First-principles data

wurtzite-derived Mg<sub>2</sub>SbN<sub>3</sub> [#36]; G0W0 with spin-orbit coupling; calculated electronic band gap 3.09 eV
AlGeTe<sub>3</sub> [#148]; HSE06 hybrid DFT; calculated electronic band gap 1.70 eV
Rb<sub>2</sub>LaNb<sub>2</sub>O<sub>7</sub>Cl [#123]; r2SCAN meta-GGA; calculated electronic band gap 2.07 eV
ZnBe2S3 [Fdd2]; G0W0 with spin-orbit coupling; calculated electronic band gap 4.72 eV
orthorhombic perovskite strontium zirconium trioxide [#62]; HSE06 hybrid DFT; calculated electronic band gap 5.31 eV
Zr<sub>2</sub>IrZn [#225]; DFT (PBEsol); calculated electronic band gap 0.00 eV
Y<sub>4</sub>Al<sub>6</sub>O<sub>15</sub> [#15]; evGW0; calculated electronic band gap 7.06 eV
Cd5SeS4 [R3m]; HSE06 hybrid DFT; calculated electronic band gap 1.68 eV